First-principles data

InP, V_{In} center, lowest-energy structure taken separately for each charge
functional: r2SCAN meta-GGA
relaxation volume for q = -2, EF at the VBM: -17.7 Å^3
defect relaxation volume in charge state -2 at EF = E_CBM: -45.1 Å^3
biaxial strain coefficient of the formation energy ((001) plane, tensile strain positive) in charge state -2, Fermi energy at the valence-band maximum: 69 meV/%
dE_f/dε for uniaxial stress ∥ [110] (ε > 0 in tension, q = -2, EF = E_VBM, min. over orientations): 19 meV/%
formation energy change per unit tensile strain under [110] uniaxial stress, highest value over orientations, q = -2, EF at the valence band maximum: 49 meV/%